Computed values

clean Ru(0001), band of the Al-Cl stretch of Cl bonded to Al and Ru (one mode per cell) at the reacting site after the step AlCl3 → AlCl2* + Cl*, A_cell = 1.0 nm² | r²SCAN+rVV10 (remark: such values missed their lab check in r2SCAN+rVV10; the product may have lower forms) | harmonic vibrational frequency 353 cm^-1
isolated system of one neutral potassium atom and one neutral indium atom, lowest electronic state found, unrestricted calculation | scalar-relativistic r²SCAN | ⟨S²⟩(R = 0.6 Å) 2.05 | ⟨S²⟩(R = 0.7 Å) 2.01 | ⟨S²⟩(R = 0.8 Å) 2.01 | ⟨S²⟩(R = 0.9 Å) 2.02 | ⟨S²⟩(R = 1 Å) 2.02 | ⟨S²⟩(R = 1.1 Å) 2.01